Within HSE06+D3, Cd2Al2Se3Te2 (P-3m1) (+1.5% biaxial strain in the (0001) plane) is found to have a calculated lowest direct band-gap energy E_dir of 1.908 eV, a ΔE vs. the undeformed cell of 3.453 meV atom⁻¹ and an avg. in-plane stress (+ = tension) of 1.434 GPa.
rhombohedral Sc6TeO12 (R-3) (at a pressure of 8 GPa) was studied in evGW@r2SCAN, where its calculated lowest direct band-gap energy E_dir equals 7.061 eV and its median optical excitation energy equals 11.66 eV.
Within M08-HX, monoclinic Al5Ga3P6Sb2 (Cm) is found to have a calculated lowest direct band-gap energy E_dir of 3.210 eV.
Within DD-r2SCANH, VPO5 (P42/mbc) is found to have a calculated lowest direct band-gap energy E_dir of 4.568 eV.
Within B3LYP, triclinic SrAg2GeS2Se2 (P1) ((010) biaxial strain, ε = -2%) is found to have a calculated lowest direct band-gap energy E_dir of 1.563 eV.
tetragonal KNa2AsO4 (I-42m) was studied in HSE, where its calculated lowest direct band-gap energy E_dir equals 5.670 eV.
monoclinic Ba4Sr3MgGe4 (Pm) was studied in r2SCAN0, where its calculated lowest direct band-gap energy E_dir equals 1.282 eV.
Lu2YAlO6 (R-3) (on the lattice of La2YAlO6) was studied in GGA-PBEsol, where its calculated lowest direct band-gap energy E_dir equals 3.631 eV.
Within HSE, orthorhombic Sc3BiO7 (Cmcm) (at the lattice parameters of Y3BiO7) is found to have a calculated lowest direct band-gap energy E_dir of 2.710 eV.
Within HSE06+D3(BJ), C17H10N5O8Te4 (P-1) (remark: doubtful: the cell isn't fully relaxed) is found to have a calculated lowest direct band-gap energy E_dir of 1.335 eV, a hole effective mass (harmonic mean over directions) of 1.010 mₑ, an isotropic shear modulus μ (Hill approximation) of 5.03 GPa, a Hill-averaged Young's modulus of 13.47 GPa and a polycrystalline Poisson's ratio ν (Hill average) of 0.339.
Within HSE, SnHg2ZnTe4 (R3m) is found to have a calculated lowest direct band-gap energy E_dir of 1.075 eV.
hexagonal LaF3 (lanthanum trifluoride) (P6_3/mmc) (uniaxially strained by +2% along [0001]) was studied in QSGW, where its calculated lowest direct band-gap energy E_dir equals 12.80 eV and its median optical excitation energy equals 18.42 eV. In the lab, unstrained LaF3 (P-3c1) shows a band gap of 9.7 eV.